DFT results

With DFT (r2SCAN), we obtain for As on Ge's site at the 90° Shockley partial in Ge (Fd-3m) (Burgers vector 1/6⟨112⟩, line along ⟨110⟩, glide plane (111), core structure: glide set, with the single-period reconstruction, one defect per 16.1 Å of line) (remark: not checked against measurements) a core-site defect level (0/-1) above bulk E_v of 0.06 eV. Calculations on the Ga vacancy sitting at the P core of a Lomer edge dislocation in cubic GaP (F-43m, cubic) (Burgers vector 1/2⟨110⟩, line along ⟨110⟩, glide plane (001), core structure: 5/7 ring, one defect per 15.4 Å of line) with DFT (r2SCAN) (remark: not checked against measurements; includes the potential of a charged line, which depends on the cell; the crystal between the cell's cores is strongly sheared) yield a core-site defect level (-1/-3) above bulk E_v of 0.90 eV. Calculations on F on C's site at the C core of the 90° Shockley partial in SiC (F-43m) (Burgers vector 1/6⟨112⟩, line along ⟨110⟩, glide plane (111), core structure: glide set, with the double-period reconstruction, one defect per 12.3 Å of line) with DFT (r2SCAN) (remark: not checked against measurements; an electronic state is unsure) yield a charge transition level ε(+3/+2) in the bulk, relative to the VBM of 0.66 eV and a charge transition level ε(+2/+1) in the bulk, relative to the VBM of 0.87 eV. Calculations on Ge on C's site at the perfect 60° dislocation in C (Fd-3m) (Burgers vector 1/2⟨110⟩, line along ⟨110⟩, glide plane (111), core structure: glide set, with a 5/7 ring and its core atoms paired along the line, one defect per 10.1 Å of line) with DFT (r2SCAN) (remark: not checked against measurements) yield a core-site defect level (0/-1) above bulk E_v of 2.85 eV.